First-principles data

Within r2SCAN+rVV10, KLa₂Ti₆Bi₁₀ (Fmmm, No. 69) is found to have a mean surface energy of the equilibrium shape of 0.49 J/m², a share of the equilibrium shape on its main form of face of 60 %, a flatness of the equilibrium shape of 3.22, an elongation of the equilibrium shape of 1.03, a sphericity of the equilibrium shape of 0.74 and a formation energy of a 5 nm particle of -0.397 eV per atom.
LiInSn₂Sb₄ (I4̄2m, No. 121) was studied in r2SCAN+rVV10, where its mean surface energy of the equilibrium shape equals 0.59 J/m², its share of the equilibrium shape on its main form of face equals 34 %, its flatness of the equilibrium shape equals 1, its elongation of the equilibrium shape equals 1.08, its sphericity of the equilibrium shape equals 0.97 and its formation energy of a 5 nm particle equals 0.016 eV per atom.
Y₁₇Zr₂₀N₄₀ (R3̄m, No. 166) was studied in PBEsol, where its mean surface energy of the equilibrium shape equals 1.03 J/m², its share of the equilibrium shape on its main form of face equals 56 %, its flatness of the equilibrium shape equals 2.36, its elongation of the equilibrium shape equals 1, its sphericity of the equilibrium shape equals 0.75 and its formation energy of a 5 nm particle equals -1.682 eV per atom.
Within r2SCAN, HoSc₃Se (Pbcm, No. 57) is found to have a mean surface energy of the equilibrium shape of 0.67 J/m², a share of the equilibrium shape on its main form of face of 61 % and a flatness of the equilibrium shape of 2.44.
Within r2SCAN, TiO₂ (C2/m, No. 12) is found to have a mean surface energy of the equilibrium shape of 0.37 J/m², a share of the equilibrium shape on its main form of face of 62 %, a flatness of the equilibrium shape of 2.93, an elongation of the equilibrium shape of 1.5, a sphericity of the equilibrium shape of 0.68 and a formation energy of a 5 nm particle of -3.207 eV per atom. Measurements on TiO2 (rutile, P42/mnm) find a mean surface energy of 2.2 J/m² (anhydrous surface).
WSi₂O₇ (P42₁2, No. 90) was studied in r2SCAN, where its mean surface energy of the equilibrium shape equals 0.26 J/m², its share of the equilibrium shape on its main form of face equals 58 %, its flatness of the equilibrium shape equals 2.76, its elongation of the equilibrium shape equals 1, its sphericity of the equilibrium shape equals 0.71 and its formation energy of a 5 nm particle equals -2.655 eV per atom.
Within r2SCAN, Ba2LaC10O3 (Pmm2) is found to have a mean surface energy of the equilibrium shape of 0.60 J/m², a share of the equilibrium shape on its main form of face of 73 %, a flatness of the equilibrium shape of 7.2, an elongation of the equilibrium shape of 1.12, a sphericity of the equilibrium shape of 0.52 and a formation energy of a 5 nm particle of -0.996 eV per atom.
Sn₃Te₄ (R3̄m, No. 166) was studied in r2SCAN+rVV10, where its mean surface energy of the equilibrium shape equals 0.29 J/m², its share of the equilibrium shape on its main form of face equals 39 %, its flatness of the equilibrium shape equals 2.19, its elongation of the equilibrium shape equals 1, its sphericity of the equilibrium shape equals 0.83 and its formation energy of a 5 nm particle equals -0.170 eV per atom.
Sc5GeTa18S36 (P312) was studied in r2SCAN+rVV10, where its mean surface energy of the equilibrium shape equals 0.63 J/m², its share of the equilibrium shape on its main form of face equals 74 %, its flatness of the equilibrium shape equals 5.31, its elongation of the equilibrium shape equals 1, its sphericity of the equilibrium shape equals 0.59 and its formation energy of a 5 nm particle equals -1.340 eV per atom.
Within r2SCAN, CsCe₁₂O₂₄ (P2/m, No. 10) is found to have a mean surface energy of the equilibrium shape of 0.37 J/m², a share of the equilibrium shape on its main form of face of 67 %, a flatness of the equilibrium shape of 3.88, an elongation of the equilibrium shape of 1.04, a sphericity of the equilibrium shape of 0.65 and a formation energy of a 5 nm particle of -3.539 eV per atom.
CuInSe2 (P2/m) was studied in r2SCAN+rVV10, where its mean surface energy of the equilibrium shape equals 0.32 J/m², its share of the equilibrium shape on its main form of face equals 43 %, its flatness of the equilibrium shape equals 1.12, its elongation of the equilibrium shape equals 2.26, its sphericity of the equilibrium shape equals 0.79 and its formation energy of a 5 nm particle equals -0.409 eV per atom.
ThCu₄Al₈ (I4/mmm, No. 139) (face: (0 0 1)) was studied in r2SCAN, where its mean surface energy of the equilibrium shape equals 1.20 J/m², its share of the equilibrium shape on its main form of face equals 31 %, its flatness of the equilibrium shape equals 1, its elongation of the equilibrium shape equals 1.03, its sphericity of the equilibrium shape equals 0.96 and its formation energy of a 5 nm particle equals -0.160 eV per atom.
Within r2SCAN+rVV10, Zn₅SnS₆ (C2/m, No. 12) is found to have a mean surface energy of the equilibrium shape of 0.46 J/m², a share of the equilibrium shape on its main form of face of 51 %, a flatness of the equilibrium shape of 1.97, an elongation of the equilibrium shape of 1.16, a sphericity of the equilibrium shape of 0.80 and a formation energy of a 5 nm particle of -0.781 eV per atom.
Within r2SCAN, V14Cd3C7 (P-3m1) is found to have a mean surface energy of the equilibrium shape of 0.68 J/m², a share of the equilibrium shape on its main form of face of 83 %, a flatness of the equilibrium shape of 9.36, an elongation of the equilibrium shape of 1 and a sphericity of the equilibrium shape of 0.45.
Ta14AuS2 (I4/mmm) was studied in r2SCAN, where its mean surface energy of the equilibrium shape equals 0.67 J/m², its share of the equilibrium shape on its main form of face equals 78 %, its flatness of the equilibrium shape equals 6.36, its elongation of the equilibrium shape equals 1, its sphericity of the equilibrium shape equals 0.55 and its formation energy of a 5 nm particle equals -0.003 eV per atom.
Mn4NiSb2 (I4/mcm) was studied in r2SCAN, where its mean surface energy of the equilibrium shape equals 0.77 J/m², its share of the equilibrium shape on its main form of face equals 64 %, its flatness of the equilibrium shape equals 1, its elongation of the equilibrium shape equals 1.39, its sphericity of the equilibrium shape equals 0.86 and its formation energy of a 5 nm particle equals -0.074 eV per atom.